compound; symmetry; case; method; remark; result
Mo atom at an interstitial site inside a suspended 2H-MoS2 monolayer; -; -; r2SCAN+rVV10; "the same atoms are lower as another defect; such values missed their lab check"; "transition level above valence band (+1/0) 0.24 eV; transition level below conduction band (+1/0) 1.53 eV; transition level relative to the vacuum level (+1/0) -5.92 eV; transition level above valence band (0/-1) 1.98 eV; transition level below conduction band (0/-1) -0.21 eV; transition level relative to the vacuum level (0/-1) -4.18 eV"
4H-silicon carbide; -; Ag interstitial (Ag_i), spin-polarized, total moment 1 μB at charge state +2 and 0 μB at charge state +1, not the lowest-energy structure but a metastable one at charge state +1; HISS; this method missed its lab check; "transition level above valence band (+2/+1) 0.83 eV; transition level below conduction band (+2/+1) 2.85 eV"
wurtzite GaN; P63mc; interstitial Pt, net spin 0 μB at charge +2 and 1 μB at charge +1; HISS; this method missed its lab check; "transition level above valence band (+2/+1) 1.01 eV; transition level below conduction band (+2/+1) 3.04 eV"
alpha-tellurium dioxide; P41212; Cl interstitial (Cl_i); G0W0@r2SCAN + r2SCAN relaxation energies; "a lower state may be missing; the host's gap may be too narrow; not converged with the cell's size; not checked against measurements"; transition level above valence band (+1/-1) 1.58 eV
O_i in a-In-Ga-Zn-O (In:Ga:Zn = 1:1:2); -; at a site where it rests at charge 0 as a peroxide ion, with O bonded to Zn at 1.98 Å, In at 2.30 Å, In at 2.33 Å, and O bonded to Zn at 2.05 Å, Zn at 2.30 Å; HSE06; "a learned potential made the glass; not checked against measurements, and a related check on crystals missed; one site in one model"; transition level above valence band (0/-2) 1.10 eV
NO on Se's site in free-standing monolayer 2H-WSe2; -; -; r2SCAN+rVV10; such values missed their lab check; "transition level above valence band (+1/0) -0.12 eV; transition level below conduction band (+1/0) 1.82 eV; transition level relative to the vacuum level (+1/0) -5.47 eV; transition level above valence band (0/-1) 0.99 eV; transition level below conduction band (0/-1) 0.71 eV; transition level relative to the vacuum level (0/-1) -4.36 eV"
beta-silicon nitride; -; C-O pair (CN–ON), lowest-energy configuration for each charge state; r2SCAN; "the pair may not be bound; not checked against measurements"; "transition level above valence band (+1/0) 0.68 eV; pressure coefficient of the transition level's height above the valence band (+1/0) -3 meV/GPa; pressure coefficient of the transition level's depth below the conduction band (+1/0) 17 meV/GPa"
α-quartz silica; -; Nb dopant on a Si site (NbSi); HSE06; "less sure for a partly filled d or f shell; the carriers may be the host's own; the host's gap may be too narrow; this method missed its lab check"; "transition level above valence band (0/-2) 6.83 eV; transition level below conduction band (0/-2) 0.99 eV"
rutile germanium dioxide; P42/mnm; Zn dopant on a Ge site (ZnGe), lowest-energy configuration for each charge state; r2SCAN; not checked against measurements; "transition level above valence band (-1/-2) 0.61 eV; pressure coefficient of the transition level's height above the valence band (-1/-2) 15 meV/GPa; pressure coefficient of the transition level's depth below the conduction band (-1/-2) 37 meV/GPa"
wurtzite AlN; P63mc; Ru on Al's site, net spin 0 μB at charge +1 and 1 μB at charge 0; HISS; this method missed its lab check; "transition level above valence band (+1/0) 3.05 eV; transition level below conduction band (+1/0) 3.56 eV"
tetragonal barium titanate; P4mm; Fe dopant on a Ti site (FeTi); HSE06; "the perfect host is probably unstable at 0 K; less sure for a partly filled d or f shell; the host's gap is unsure; this method missed its lab check"; "transition level above valence band (+2/+1) 0.41 eV; transition level below conduction band (+2/+1) 2.96 eV; transition level above valence band (+1/-1) 0.59 eV; transition level below conduction band (+1/-1) 2.77 eV; transition level above valence band (-1/-2) 2.51 eV; transition level below conduction band (-1/-2) 0.86 eV"
an adatom of Cl on free-standing monolayer phosphorene; -; -; rev-vdW-DF2; such values missed their lab check; "transition level above valence band (+1/0) -0.20 eV; transition level below conduction band (+1/0) 0.98 eV; transition level relative to the vacuum level (+1/0) -5.35 eV; transition level above valence band (0/-1) 0.68 eV; transition level below conduction band (0/-1) 0.11 eV; transition level relative to the vacuum level (0/-1) -4.48 eV"
BN; F-43m; Cl on N's site; r2SCAN with HSE06 band edges; the host's gap may be too narrow; "transition level above valence band (+1/0) 5.18 eV; transition level below conduction band (+1/0) 0.61 eV"
2H-molybdenum diselenide; -; In dopant on a Mo site (InMo); HSE06; "a charge may not be stable; not checked against measurements"; "transition level above valence band (-1/-2) 1.12 eV; transition level below conduction band (-1/-2) 0.29 eV"
tetragonal lead titanate; -; P dopant on a Ti site (PTi); HSE06; "the host's gap is unsure; this method missed its lab check"; "transition level above valence band (+1/0) 2.69 eV; transition level below conduction band (+1/0) 0.45 eV; transition level above valence band (0/-1) 3.01 eV; transition level below conduction band (0/-1) 0.14 eV"
CaF2 (calcium fluoride); Fm-3m; As interstitial (As_i); r2SCAN with HSE06 band edges; "a lower state may be missing; an unsure finite-size correction; the carriers may be the host's own; a charge may not be stable; the host's gap may be too narrow"; "transition level above valence band (+4/+3) 0.49 eV; transition level below conduction band (+4/+3) 8.96 eV"
monoclinic hafnium oxide; P21/c; Y dopant on a Hf site (YHf), spin-polarized, total moment 1 μB at charge state 0 and 0 μB at charge state -1; DD-r2SCAN; "the same atoms are lower as another defect; the host itself traps this carrier about as well"; "transition level above valence band (0/-1) 0.97 eV; transition level below conduction band (0/-1) 5.61 eV"
zinc-blende GeSi; F-43m; Br dopant on a Ge site (BrGe); HSE06; a lower state may be missing; "transition level above valence band (+1/0) 0.73 eV; transition level below conduction band (+1/0) 0.36 eV"
Fe_Mo in free-standing monolayer 2H-MoTe2; -; -; dielectric-dependent range-separated hybrid r2SCAN; "the defect holds the carrier little better than the perfect sheet does; such values missed their lab check"; "transition level above valence band (-1/-2) 2.06 eV; transition level below conduction band (-1/-2) -0.15 eV; transition level relative to the vacuum level (-1/-2) -3.34 eV"
isolated Zn atom dissolved in a-SiOₓ of composition x = 1.75; -; cell average, taking the minimum-energy configuration from each cell; r2SCAN; "not checked against measurements; the glass is a bond-switching model"; transition level above valence band (+2/0) 1.03 eV
orthorhombic germanium selenide; -; Ni interstitial (Ni_i); HSE06; "a lower state may be missing; less sure for a partly filled d or f shell; this method missed its lab check"; "transition level above valence band (+1/0) 0.77 eV; transition level below conduction band (+1/0) 0.59 eV"
orthorhombic tantalum(V) nitride; -; Cl dopant on a N site (ClN), 8f Wyckoff site, 3 Ta neighbours, mean distance 2.01 Å; r2SCAN with HSE06 band edges + a hydrogenic model with r2SCAN's band mass; -; "transition level above valence band (+2/+1) 2.26 eV; transition level below conduction band (+2/+1) 0.01 eV; transition level above valence band (+1/0) 2.27 eV; transition level below conduction band (+1/0) 0.00 eV"
added Cu atom in a-La2Si2O7; -; cell average, taking the minimum-energy configuration from each cell; HSE06 on r2SCAN geometries; "not checked against measurements; a learned potential made the glass"; "transition level above valence band (+2/+1) 2.53 eV; transition level above valence band (+1/-1) 4.40 eV"
zircon (ZrSiO4); -; Si vacancy (VSi), lowest-energy configuration for each charge state; HSE06; "the same atoms are lower as another defect; a doubtful state; not checked against measurements"; "transition level above valence band (0/-1) 2.28 eV; pressure coefficient of the transition level's height above the valence band (0/-1) -1 meV/GPa; pressure coefficient of the transition level's depth below the conduction band (0/-1) 29 meV/GPa"
adatom of H on free-standing monolayer WS2 (2H) under 2% biaxial compression; -; -; rev-vdW-DF2; "the same atoms are lower as another defect; such values missed their lab check"; "transition level above valence band (+1/0) 0.81 eV; transition level below conduction band (+1/0) 1.06 eV; transition level relative to the vacuum level (+1/0) -5.03 eV"
beta-gallium oxide; -; Ni interstitial (Ni_i); HSE06; "a lower state may be missing; less sure for a partly filled d or f shell; a charge may not be stable; the host's gap may be too narrow; this method missed its lab check"; "transition level above valence band (+3/+2) 0.41 eV; transition level below conduction band (+3/+2) 3.81 eV"
InAl7N8; Cm; W dopant on an In site (WIn), chemically ordered alloy; r2SCAN with HSE06 band edges; "spin-orbit coupling matters here, and is left out; less sure for a partly filled d or f shell; an unsure finite-size correction; the host's gap may be too narrow"; "transition level above valence band (+3/+2) 1.75 eV; transition level below conduction band (+3/+2) 2.78 eV"
freestanding single layer of puckered SnSe missing two neighboring selenium atoms from one plane; -; -; HSE06; "an unsure charge correction; such values missed their lab check"; "transition level above valence band (0/-2) 1.16 eV; transition level below conduction band (0/-2) 0.44 eV; transition level relative to the vacuum level (0/-2) -3.61 eV"
ScAl7N8; Cm; Ru interstitial (Ru_i), chemically ordered alloy; r2SCAN with HSE06 band edges; "a lower state may be missing; less sure for a partly filled d or f shell; a charge may not be stable; the host's gap may be too narrow"; "transition level above valence band (+1/0) 3.57 eV; transition level below conduction band (+1/0) 1.77 eV"
a vacancy of Mo in free-standing monolayer MoSi2N4; -; -; dielectric-dependent range-separated hybrid r2SCAN; such values missed their lab check; "transition level above valence band (0/-1) 1.46 eV; transition level below conduction band (0/-1) 1.39 eV; transition level relative to the vacuum level (0/-1) -4.57 eV; transition level above valence band (-1/-2) 2.36 eV; transition level below conduction band (-1/-2) 0.49 eV; transition level relative to the vacuum level (-1/-2) -3.67 eV"
hafnon (hafnium silicate); -; hafnium–oxygen divacancy (VHf–VO), lowest-energy configuration for each charge state; DD-r2SCAN; not checked against measurements; "transition level above valence band (0/-2) 2.38 eV; pressure coefficient of the transition level's height above the valence band (0/-2) 12 meV/GPa; pressure coefficient of the transition level's depth below the conduction band (0/-2) 12 meV/GPa"
B-tantalum pentoxide; -; Zn dopant on a Ta site (ZnTa); G0W0@r2SCAN + r2SCAN relaxation energies; "the host's gap is unsure; the carriers probably lie mostly on the host's atoms; not converged with the cell's size; not checked against measurements"; transition level above valence band (+2/+1) 1.03 eV